{"formula": "Ga2SSe2", "sg": "I41md", "case": "neutral selenium vacancy, 30-atom cell, chemical potentials of the pure elements", "xc": "PET-MAD-S 1.6 (machine-learned potential)", "defect formation enthalpy ΔHf [eV]": 2.20}
{"formula": "Ta2ScLuO8", "sg": "P2", "xc": "MACE-MPA-0+D3(BJ) (machine-learned potential)", "K0 [GPa]": 154}
{"formula": "(010)-oriented ZnCdMgTe3 surface", "sg": "Imm2", "case": "d_slab = 11.2 Å", "xc": "optB86b-vdW", "VBM depth below vacuum [eV]": 5.49}
{"formula": "(11-20)-oriented Hf2CSb surface", "sg": "R-3m", "case": "d_slab = 10.1 Å", "xc": "HSE06", "vacuum work function [eV]": 4.13}
{"formula": "Ru3Co5Zr6Mg2", "sg": "Pm", "xc": "r2SCAN", "mean atomic volume [Å³/atom]": 16.1}
{"formula": "Ti2TaBi", "case": "(110) film, about 12 Å thick", "xc": "SOGGA", "theoretical bandgap energy [eV]": 0.00}
{"formula": "(010)-oriented Ni3CoFe2 surface", "sg": "Cmmm", "case": "d_slab = 10.4 Å", "xc": "r2SCAN", "vacuum work function [eV]": 4.66}
{"formula": "AgPdF4", "sg": "C2/c", "case": "oxygen replacing fluorine (2-fold site), 1 out of 16", "xc": "HSE06", "mean density of states in a window of roughly ±0.4 eV centred on EF [states/eV per atom]": 0.226}
{"formula": "Al4CuCo3", "sg": "P2/m", "case": "platinum replacing copper, 1 out of 4", "xc": "PBEsol", "substitution energy [eV]": -1.27}
{"formula": "CaP2O4H4", "sg": "C2/c", "case": "neutral hydrogen vacancy (site 1 of 2), 66-atom cell, chemical potentials of the pure elements", "xc": "LDA", "remark": "doubtful: it includes the strain energy of another functional's geometry", "defect formation enthalpy ΔHf [eV]": 1.74}
{"formula": "(100)-oriented Al3Ir surface", "sg": "P42/mnm", "case": "d_slab = 16.3 Å", "xc": "r2SCAN+D3(BJ)", "surface energy σ [J/m2]": 2.26}
{"formula": "Y2C3N6", "sg": "C2/m", "case": "germanium replacing nitrogen (site 3 of 3), 1 out of 18", "xc": "PBE0", "theoretical widest band gap in the vicinity of the Fermi level [eV]": 2.339, "theoretical electronic gap between occupied and empty levels [eV]": 2.339, "total spin moment per cell [μB]": 1, "largest on-site spin moment [μB]": 0.088}
{"formula": "Ga4N3P", "sg": "Pm", "case": "carbon replacing nitrogen (site 3 of 3), 1 out of 12", "xc": "r2SCAN", "remark": "doubtful", "total spin moment per cell [μB]": 0.259, "largest on-site spin moment [μB]": 0.034}
{"formula": "Al2RhRu", "sg": "Fm-3m", "case": "iridium replacing rhodium, 1 out of 8", "xc": "HSE06", "remark": "doubtful", "mean density of states in a window of roughly ±0.4 eV centred on EF [states/eV per atom]": 0.240}
{"formula": "InCrHf2", "sg": "P4/mmm", "xc": "PBEsol", "mean density of states in a window of roughly ±0.4 eV centred on EF [states/eV per atom]": 0.751}
{"formula": "(010)-oriented ordered Hg0.5Zn0.5S surface", "sg": "Pmc21", "case": "d_slab = 20.7 Å", "xc": "r2SCAN+D3(BJ)-ATM", "surface energy σ [J/m2]": 0.36}
{"formula": "Hf7TiC6N2", "sg": "Cm", "case": "neutral N vacancy (site 1 of 2), 32-atom cell", "xc": "r2SCAN", "mean outward displacement of first-shell atoms from the defect site [Å]": 0.037, "maximum atomic displacement in the host lattice [Å]": 0.045}
{"formula": "In2CoSc3", "sg": "P4/mmm", "case": "neutral scandium vacancy (12-fold site), 24-atom supercell", "xc": "PBEsol", "remark": "doubtful", "mean density of states in a window of roughly ±0.4 eV centred on EF [states/eV per atom]": 0.639}
{"formula": "Ga2InTe3", "sg": "Cm", "xc": "PBEsol+D3", "direction-averaged hole mass mh (harmonic mean) [mₑ]": 0.274}
{"formula": "ZnCd3Se2Te2", "sg": "Pm", "case": "neutral tellurium vacancy (next to 2 Cd and 2 Zn), 32-atom cell, chemical potentials of the pure elements", "xc": "SOGGA", "remark": "doubtful: it includes the strain energy of another functional's geometry", "defect formation enthalpy ΔHf [eV]": 2.75}
{"formula": "(010)-oriented LuRb3F6 surface", "sg": "C2/m", "case": "d_slab = 6.6 Å", "xc": "HISS", "remark": "doubtful: it includes the strain energy of another functional's geometry", "surface energy σ [J/m2]": 0.24}
{"formula": "Ni2PdSe2", "sg": "C2/m", "case": "neutral palladium vacancy (site 1 of 3), 40-atom cell, chemical potentials of the pure elements", "xc": "MS-B86bl", "remark": "doubtful: it includes the strain energy of another functional's geometry", "defect formation enthalpy ΔHf [eV]": 0.42}
{"formula": "ZnNi2RhSc4", "sg": "R-3m", "case": "indium replacing zinc, 1 out of 4", "xc": "r2SCAN", "a [Å]": 4.560, "unit-cell edge length c [Å]": 22.44, "average nearest-neighbor distance at the 8-coordinate dopant site [Å]": 2.903, "ΔV/V (per-atom volumes) [%]": 1.613}
{"formula": "Y2SbTe", "sg": "R-3m", "case": "neutral oxygen at an interstitial site, 28-atom cell, chemical potentials of the pure elements", "xc": "SevenNet-0 (machine-learned potential)", "defect formation enthalpy ΔHf [eV]": -4.28}